Simulation summary

Si1 Sn1 [F-43m], +0.75% biaxial strain parallel to (111) by rMS-RPBEl -> average electron effective mass 0.14 m_0
Al1 As3 Ga2 [Cmc21], ordering with Cmc21 symmetry, 33% of pairs unlike by DFT-HSE06 -> ΔEf -0.52 eV/atom
Cd4 Sn1 Te5 [I4/mmm] by DFT-HSE06 -> calculated band-gap energy 0.00 eV
Mg1 Pd1 Zr1 [P-62m] by DFT-HSE06 -> ΔEf -0.52 eV/atom
delafossite CuInO2 [R-3m], +1.5% shear strain between [1-100] and [11-20] by DFT-r2SCAN (remark: doubtful) -> reciprocal of the direction-averaged inverse hole effective mass 2.923 m_0
Al7 As6 In1 N2 [Pmm2] by DFT-PBEsol -> DOS within ~0.4 eV of EF 0.155 states/eV per atom
Ca2 In1 O6 W1 [Fm-3m], at 6 GPa by DFT-r2SCAN -> atomic volume 12.7 Å3/atom
TmIn3 [Pm-3m] by DFT-HSE06 -> magnetic moment 0.25 μ_B/atom
N2 Ni1 O1 Pb3 [P4/mmm] by LDA+U -> magnetic moment 0.26 μ_B/atom
F6 Na1 Ta1 [Fm-3m], +1% biaxial strain parallel to (111) by PET-OMat-S+D3(BJ) (machine-learned potential) -> atomic volume 18.7 Å3/atom
Ca1 Se3 Sn2 [Immm] by SCAN -> ΔEf -0.97 eV/atom
Cu2 Ge1 O3 [Cc] by DFT-PBEsol (remark: doubtful: the gap is so narrow that the bands may be crossed or inverted) -> calculated band-gap energy 0.12 eV
Al1 F6 Ir1 [R-3] by DFT-r2SCAN -> atomic volume 11.3 Å3/atom
Al6 As3 In2 Sb5 [P3m1], -1.5% biaxial strain parallel to (0001) by DFT-PBEsol -> atomic volume 27.5 Å3/atom
Co4 Cu2 Ni1 Rh1 [P4/mmm], at the lattice parameters of Ir2RhCo4Ni by rVV10 -> DOS within ~0.2 eV of EF 1.572 states/eV per atom, spin polarization near the Fermi level -76.14 %, maximum local spin moment 1.804 Bohr magnetons, atomic orbital magnetic moment (most magnetic element) 0.128 Bohr magnetons
Au4 Bi3 Ga3 [P3m1], +0.5% biaxial strain parallel to (0001) by DFT-r2SCAN -> ε⊥ (normal to the (0001) plane) -0.666 %
Al2 Fe1 Zr6 [P-62m] by revTPSS -> calculated band-gap energy 0.00 eV
Cs2 Hg2 Se3 [C2/m] by DFT-HSE06 -> calculated band-gap energy 1.12 eV
Mg4 S7 Se1 Zn4 [P3m1], -3% biaxial strain parallel to (10-10) by TASK -> calculated lowest direct band-gap energy E_dir 3.610 eV
Co1 Y1 [P63/mmc], at the lattice parameters of YRu by DFT-r2SCAN -> magnetic moment 0.29 μ_B/atom; vs lab value: Co1 Y1 (amorphous): saturation moment per atom = 0.3 μB (film, 4.2 K)
Ag2 S3 Sn1 Te1 Zn1 [Cm] by DFT-HSE06 -> calculated band-gap energy 0.96 eV
Al2 In1 P2 Sb1 [Cm] by DFT-PBEsol (remark: doubtful) -> reciprocal of the direction-averaged inverse hole effective mass 0.214 m_0
C4H6As10 [P21/c], at 1 GPa by HSE06+D3(BJ) -> calculated band-gap energy 0.46 eV
C2H6N10S2 [P-1], at 3 GPa by r2SCAN+D3(BJ) -> lowest zone-center optical phonon frequency (negative if imaginary) 107.4 1/cm
C2H2N6O4 [P21/c], at 2 GPa by rVV10 -> calculated lowest direct band-gap energy E_dir 2.776 eV
Mg1 Pd4 Pt4 [I4/mmm] by EAM (force field) -> lowest zone-center optical phonon frequency (negative if imaginary) 85.23 1/cm
Hf3PtS6Se2 [C2/m] by r2SCAN+rVV10 -> average electron effective mass 0.56 m_0
Ga2 Ge1 Te1 [Pmn21] by WC (remark: doubtful: it includes the strain energy of another functional's geometry) -> relative energy vs. I-42d ordering 35.72 meV atom⁻¹
Bi1 In2 Pd4 Sb1 Zr4 [I-4], (001) in-plane biaxial strain of +1.5%, no out-of-plane cell relaxation by PET-OMAD-S (machine-learned potential) -> energy difference ΔE with respect to the unstrained lattice 7.495 meV atom⁻¹, average in-plane stress (σxx + σyy)/2 (tensile > 0) 3.632 GPa
Co1 Ir1 Si2 Sr2 [P-4m2] by MS-PBEl -> ΔEf -0.53 eV/atom
Bi1 Ca4 Cl1 S2 [I4/mmm] by DFT-HSE06 -> ΔEf -1.83 eV/atom
Sr6AgIn [I4/mmm] by OFR2 -> calculated band-gap energy 0.00 eV